## N on Si's site near the interface of SiO2 on Si0.75Ge0.25(001) strained to Si, 2.4 Å into the Si0.75Ge0.25 from interface 1
HISS results
remark: one site in one model; includes a wider rearrangement of the stack; the same calculation in HSE06 missed its lab check
thermodynamic charge-state transition energy (+1/0) from the valence band top of Si0.75Ge0.25: 0.03 eV
thermodynamic charge-state transition energy (0/-1) from the valence band top of Si0.75Ge0.25: 0.95 eV